{"compound": "LaAgOS (lanthanum silver oxysulfide)", "space_group": "P4/nmm", "method": "DFT-r2SCAN", "calculated energy gap [eV]": 1.77}
{"compound": "Al4Ir5Li", "space_group": "P4/mmm", "system": "lattice parameters set to Ir5ZnAl4 values", "method": "DFT-HSE06", "calculated energy gap [eV]": 0.00}
{"compound": "AuMg2Sc", "space_group": "F-43m", "method": "DFT-HSE06", "calculated energy gap [eV]": 0.00}
{"compound": "tetragonal AGS", "system": "uniaxial [110] strain of +2.4%", "method": "DD-r2SCANH", "calculated energy gap [eV]": 2.63, "experiment": "unstrained AgGaS2 (I-42d): band gap 2.62 eV (298 K)"}
{"compound": "Ba2AlBiO6", "space_group": "Fm-3m", "method": "DFT-r2SCAN", "calculated energy gap [eV]": 0.19}
{"compound": "Y2ScInN4", "space_group": "Cmmm", "system": "+1.2% biaxial strain in the (001) plane", "method": "DFT-r2SCAN", "calculated energy gap [eV]": 1.19}
{"compound": "LuOsSi3", "space_group": "I4mm", "method": "DFT-HSE06", "calculated energy gap [eV]": 0.00}
{"compound": "Pt5TeY", "space_group": "P4/mmm", "method": "DFT (LDA)", "calculated energy gap [eV]": 0.00}
{"compound": "SeTe2", "space_group": "R3m", "system": "+2.4% (0001) biaxial strain, out-of-plane dimension fixed", "method": "MN15", "calculated energy gap [eV]": 1.56}
{"compound": "Lu2Sc2S4Br3Cl", "space_group": "Fmm2", "method": "optB86b-vdW", "calculated energy gap [eV]": 2.08}
{"compound": "GeO4Ti", "space_group": "I-4m2", "method": "DFT-HSE06", "calculated energy gap [eV]": 4.03}
{"compound": "Hg2Pb3SSe4", "space_group": "R3m", "method": "DFT-HSE06", "calculated energy gap [eV]": 0.78}
{"compound": "Ag4Te4Ti", "space_group": "I-42m", "system": "-4.5% (110) biaxial strain, out-of-plane dimension fixed", "method": "DFT-HSE06", "calculated energy gap [eV]": 1.49}
{"compound": "GeSi", "space_group": "Pmma", "method": "DFT-HSE06", "calculated energy gap [eV]": 0.94, "experiment": "Si0.5Ge0.5 (alloy, amorphous): optical gap 1.43 eV (film, hydrogenated a-Si,Ge:H, about 50 at.% Ge, magnetron sputtered, Tauc plot)"}
{"compound": "Pb3CdSe2Te2", "space_group": "R3m", "method": "DFT-HSE06", "calculated energy gap [eV]": 1.01}
{"compound": "matlockite-type BaClF", "space_group": "P4/nmm", "method": "HSE12s", "calculated energy gap [eV]": 6.97}